First-principles data

Calculations on AlTaO4 in I41md (at 600 K) with r²SCAN yield a lattice contribution to the thermal conductivity along a within one grain of size 100 nm of 3.8 W/(m K), a b-axis lattice thermal conductivity of a single 100 nm grain of 3.8 W/(m K) and an intragrain lattice thermal conductivity along c for a grain size of 100 nm of 3.9 W/(m K).

Calculations on n-type conduction in Sr₂ZnAsP in Cmc2₁, orthorhombic with r²SCAN + spin-orbit coupling yield a maximum PF/τ at room temperature with a Seebeck coefficient of at least 100 μV/K in magnitude of 5.0 ×10¹⁰ W/(m K² s) and a maximum PF/τ at 600 K with a Seebeck coefficient of at least 100 μV/K in magnitude of 14 ×10¹⁰ W/(m K² s).

Calculations on aluminum monotelluride in P6₃/mmc, hexagonal with r²SCAN+rVV10 yield a √⟨u²⟩ per Cartesian component for Al at 298 K of 0.120 angstrom and a √⟨u²⟩ per Cartesian component for Te at 298 K of 0.116 angstrom.

Calculations on ordered Mg₀.₇₅Cd₀.₂₅Te in P-4m2, tetragonal with r²SCAN+rVV10 and r²SCAN yield an elastic stiffness constant C11 of 61.4 GPa, an elastic stiffness constant C12 of 23.6 GPa, an elastic stiffness constant C13 of 34.3 GPa, an elastic stiffness constant C33 of 49.5 GPa, an elastic stiffness constant C44 of 18.7 GPa and an elastic stiffness constant C66 of 7.9 GPa.

Calculations on BaZnBi₂ in I4/mmm, tetragonal with r²SCAN + spin-orbit coupling (remark: The undoped crystal's own electrons and holes change the coefficient by 10 μV/K or more up to 10²⁰ per cm³ at 300 K, up to 10²¹ at 600 K and up to 10²¹ at 900 K, and the second set's often at heavier doping and lower temperature too. Those values, of which some even have their sign reversed, hang on the overlap, and on giving electrons and holes the same relaxation time. r2SCAN can close a real gap. HSE06 gives these bands no gap) yield a thermopower of the undoped material at room temperature assuming DOS-proportional scattering of 56 μV K⁻¹, a thermopower of the undoped material at 600 K assuming DOS-proportional scattering of 5 μV K⁻¹ and a thermopower of the undoped material at 900 K assuming DOS-proportional scattering of -30 μV K⁻¹.

With r²SCAN+U, we obtain for Na₄FeO₃ in Cc, monoclinic a √⟨u²⟩ per Cartesian component for Na at 0 K of 0.067 angstrom, a √⟨u²⟩ per Cartesian component for Fe at 0 K of 0.046 angstrom and a √⟨u²⟩ per Cartesian component for O at 0 K of 0.063 angstrom.

With r²SCAN, we obtain for A15 trimolybdenum silicide in Pm-3n, cubic a temperature coefficient of resistivity at room temperature of 0.39 % per K, an electrical resistivity at 77 K of 1.3 μΩ-cm, a 8 nm wire resistivity at room temperature along the best of three axes of 26 μΩ-cm, an electronic mean free path λ at room temperature weighted by contribution to the current of 7.6 nm, a Drude lifetime τD at room temperature of 11 fs and an electronic thermal conductivity κe at room temperature estimated using the Wiedemann-Franz law of 56 W/(m K).

Calculations on β-K2SO4-type barium orthosilicate (absolute temperature 300 K) with r²SCAN yield a κL along a of 1.3 W/(m K), a phonon thermal conductivity along b of 1.1 W/(m K) and a κL along c of 0.97 W/(m K).